Calculated properties

Compound & Space group & Case & Method & Result \\
\hline
AuNa$_4$IBrCl & P2/m & [001] axis strained uniaxially by +0.8% & r2SCAN & longest distance from Au to its first shell of neighbours 3.054 Å; mean transverse strain -0.233 % \\
AuCs$_4$HCl$_2$ & P2/m & [010] axis strained uniaxially by +1% & HSE06 & longest distance from Au to its first shell of neighbours 3.598 Å; mean transverse strain -0.313 % \\
AuGaTe2 & P1 & +1% biaxial strain in the (001) plane & r2SCAN+D3(BJ) & longest distance from Au to its first shell of neighbours 3.586 Å \\
AuC$_2$N$_3$ & Cmcm & +2.4% (001) biaxial strain & HSE06+D3 & longest distance from Au to its first shell of neighbours 1.952 Å; strain normal to the (001) plane -0.427 % \\
gold(III) bromide & P-1 & 1.5 GPa & HSE06+D3 & longest distance from Au to its first shell of neighbours 2.480 Å; change in volume -12.14 % \\
Ga$_2$AuCu$_3$Ca$_4$ & Cm & -1% (001) biaxial strain & r2SCAN & longest distance from Au to its first shell of neighbours 3.074 Å; strain normal to the (001) plane 0.529 % \\
BaAu2P4 & Fddd & - & HSE06 & longest distance from Au to its first shell of neighbours 2.363 Å \\